Computed values

* amorphous InGaZnO$_4$ generated with a cooling rate of 3 K/ps, O atom (bonded to 2 In and 2 Zn at 2.02 to 2.20 Å), melt-quench model no. 3, without defects: LAK on r2SCAN geometries (remark: such values missed their lab check; a learned potential made the glass) quadrupole coupling C_Q of ¹⁷O 1.30 MHz